Task: estimate the DFT (r2SCAN) result for the (210) surface of Nb6CuTe (space group Pm-3).
Answer: E_surf 1.9 J/m^2

Q: What does DFT (PBEsol) give for Cu24Al7Sn (space group Fm-3m, no. 225)?
A: The V/N is 12 Å³/atom.

Task: estimate the HSEsol result for ScPtAl (space group Pnma, no. 62).
Answer: theoretical density 8.66 g/cm^3 and energy relative to the most stable decomposition products -90 meV/atom

Q: What does r2SCAN+rVV10 give for Ni3CrO4(SO4)2 (space group P-1, no. 2)?
A: The compression modulus is 97 GPa.